r2SCAN with HSE06 band edges predicts that a Li atom occupying a Mg lattice site in clinopyroxene CaMgGe2O6 has a no. of unpaired e⁻ (charge +3) of 0.00, a no. of unpaired e⁻ (charge +2) of 1, a no. of unpaired e⁻ (charge +1) of 0.00, a no. of unpaired e⁻ (charge 0) of 1 and a no. of unpaired e⁻ (charge -1) of 0.00. r2SCAN+rVV10 with HSE06 band edges gives a Se monovacancy in orthorhombic BaYCuSe3 (Cmcm) (8f site, fractional coordinates 0, 0.36, 0.56) (remark: further charges may be stable) a no. of unpaired e⁻ (charge +2) of 0.00, a no. of unpaired e⁻ (charge +1) of 1 and a no. of unpaired e⁻ (charge 0) of 0.00. r2SCAN with HSE06 band edges predicts that an As atom occupying a S lattice site in sphalerite (zinc sulphide) has a no. of unpaired e⁻ (charge 0) of 1 and a no. of unpaired e⁻ (charge -1) of 0.00. r2SCAN with HSE06 band edges gives a Se antisite on the S site in tetragonal ordered MgSe0.2S0.8 (I4/mmm) (atomic position 4e: 0, 0, 0.1) a no. of unpaired e⁻ (charge +1) of 1 and a no. of unpaired e⁻ (charge 0) of 0.00.